Computed values

formula; system; theory; remark; result
gaseous HfCl3(NSi2H6); name: trichloro(disilylamido)hafnium; G0W0@ωB97X-D3(BJ)//ωB97X-D3(BJ); not checked against measurements; "binding energy of occupied level 1, counted from the highest, with levels of like energy grouped 10.7 eV; binding energy of occupied level 2, counted from the highest, with levels of like energy grouped 11.7 eV; binding energy of occupied level 3, counted from the highest, with levels of like energy grouped 12.1 eV; binding energy of occupied level 4, counted from the highest, with levels of like energy grouped 12.4 eV; binding energy of occupied level 5, counted from the highest, with levels of like energy grouped 12.7 eV; binding energy of occupied level 6, counted from the highest, with levels of like energy grouped 13.0 eV"
gaseous ClNO2; name: nitryl chloride; G0W0@ωB97X-D3(BJ)//ωB97X-D3(BJ); -; "binding energy of occupied level 1, counted from the highest, with levels of like energy grouped 12.3 eV; binding energy of occupied level 2, counted from the highest, with levels of like energy grouped 12.9 eV; binding energy of occupied level 3, counted from the highest, with levels of like energy grouped 13.1 eV; binding energy of occupied level 4, counted from the highest, with levels of like energy grouped 13.3 eV; binding energy of occupied level 5, counted from the highest, with levels of like energy grouped 14.0 eV; binding energy of occupied level 6, counted from the highest, with levels of like energy grouped 19.1 eV"
gaseous CoCp(PH3); name: (cyclopentadienyl)(phosphine)cobalt; G0W0@ωB97X-D3(BJ)//ωB97X-D3(BJ); not checked against measurements; "binding energy of occupied level 1, counted from the highest, with levels of like energy grouped 6.6 eV; binding energy of occupied level 2, counted from the highest, with levels of like energy grouped 6.9 eV; binding energy of occupied level 3, counted from the highest, with levels of like energy grouped 7.0 eV; binding energy of occupied level 4, counted from the highest, with levels of like energy grouped 7.2 eV; binding energy of occupied level 5, counted from the highest, with levels of like energy grouped 7.4 eV; binding energy of occupied level 6, counted from the highest, with levels of like energy grouped 8.2 eV"
gaseous CHBr3; name: tribromomethane; G0W0@ωB97X-D3(BJ)//ωB97X-D3(BJ); -; "binding energy of occupied level 1, counted from the highest, with levels of like energy grouped 10.4 eV; binding energy of occupied level 2, counted from the highest, with levels of like energy grouped 10.9 eV; binding energy of occupied level 3, counted from the highest, with levels of like energy grouped 11.7 eV; binding energy of occupied level 4, counted from the highest, with levels of like energy grouped 14.8 eV; binding energy of occupied level 5, counted from the highest, with levels of like energy grouped 16.2 eV"
gaseous MoCl4(thf)2; name: tetrachlorobis(tetrahydrofuran)molybdenum; G0W0@ωB97X-D3(BJ)//ωB97X-D3(BJ); not checked against measurements; "binding energy of occupied level 1, counted from the highest, with levels of like energy grouped 7.9 eV; binding energy of occupied level 2, counted from the highest, with levels of like energy grouped 8.3 eV; binding energy of occupied level 3, counted from the highest, with levels of like energy grouped 9.3 eV; binding energy of occupied level 4, counted from the highest, with levels of like energy grouped 9.6 eV; binding energy of occupied level 5, counted from the highest, with levels of like energy grouped 10.0 eV; binding energy of occupied level 6, counted from the highest, with levels of like energy grouped 10.1 eV"
gaseous SnEt4; name: tetraethyltin; G0W0@ωB97X-D3(BJ)//ωB97X-D3(BJ); -; binding energy of occupied level 1, counted from the highest, with levels of like energy grouped 9.3 eV
gaseous AlCl(NEt2); name: chloro(diethylamido)aluminium; G0W0@ωB97X-D3(BJ)//ωB97X-D3(BJ); not checked against measurements; "binding energy of occupied level 1, counted from the highest, with levels of like energy grouped 8.2 eV; binding energy of occupied level 2, counted from the highest, with levels of like energy grouped 8.7 eV; binding energy of occupied level 3, counted from the highest, with levels of like energy grouped 11.6 eV; binding energy of occupied level 4, counted from the highest, with levels of like energy grouped 11.8 eV; binding energy of occupied level 5, counted from the highest, with levels of like energy grouped 11.8 eV; binding energy of occupied level 6, counted from the highest, with levels of like energy grouped 12.0 eV"
gaseous NiMe2(tmeda); name: dimethyl(tetramethylethylenediamine)nickel; G0W0@ωB97X-D3(BJ)//ωB97X-D3(BJ); not checked against measurements; "binding energy of occupied level 1, counted from the highest, with levels of like energy grouped 6.0 eV; binding energy of occupied level 2, counted from the highest, with levels of like energy grouped 6.4 eV; binding energy of occupied level 3, counted from the highest, with levels of like energy grouped 7.4 eV; binding energy of occupied level 4, counted from the highest, with levels of like energy grouped 7.8 eV; binding energy of occupied level 5, counted from the highest, with levels of like energy grouped 7.9 eV; binding energy of occupied level 6, counted from the highest, with levels of like energy grouped 10.2 eV"
gaseous ZnMe(NCO); name: (isocyanato)(methyl)zinc; G0W0@ωB97X-D3(BJ)//ωB97X-D3(BJ); -; binding energy of occupied level 1, counted from the highest, with levels of like energy grouped 10.6 eV
gaseous OsF3; name: osmium trifluoride; G0W0@ωB97X-D3(BJ)//ωB97X-D3(BJ); not checked against measurements; "binding energy of occupied level 1, counted from the highest, with levels of like energy grouped 9.9 eV; binding energy of occupied level 2, counted from the highest, with levels of like energy grouped 10.7 eV; binding energy of occupied level 3, counted from the highest, with levels of like energy grouped 11.1 eV; binding energy of occupied level 4, counted from the highest, with levels of like energy grouped 11.3 eV; binding energy of occupied level 5, counted from the highest, with levels of like energy grouped 11.9 eV; binding energy of occupied level 6, counted from the highest, with levels of like energy grouped 14.7 eV"
gaseous TiF3(NH3); name: amminetrifluorotitanium; G0W0@ωB97X-D3(BJ)//ωB97X-D3(BJ); not checked against measurements; "binding energy of occupied level 1, counted from the highest, with levels of like energy grouped 7.8 eV; binding energy of occupied level 2, counted from the highest, with levels of like energy grouped 13.3 eV; binding energy of occupied level 3, counted from the highest, with levels of like energy grouped 13.7 eV; binding energy of occupied level 4, counted from the highest, with levels of like energy grouped 14.1 eV; binding energy of occupied level 5, counted from the highest, with levels of like energy grouped 14.4 eV; binding energy of occupied level 6, counted from the highest, with levels of like energy grouped 14.6 eV"
gaseous Si(O)H(OH); name: hydrido(hydroxo)oxosilicon; G0W0@ωB97X-D3(BJ)//ωB97X-D3(BJ); -; "binding energy of occupied level 1, counted from the highest, with levels of like energy grouped 11.2 eV; binding energy of occupied level 2, counted from the highest, with levels of like energy grouped 11.6 eV; binding energy of occupied level 3, counted from the highest, with levels of like energy grouped 12.7 eV; binding energy of occupied level 4, counted from the highest, with levels of like energy grouped 14.5 eV; binding energy of occupied level 5, counted from the highest, with levels of like energy grouped 15.4 eV; binding energy of occupied level 6, counted from the highest, with levels of like energy grouped 15.9 eV"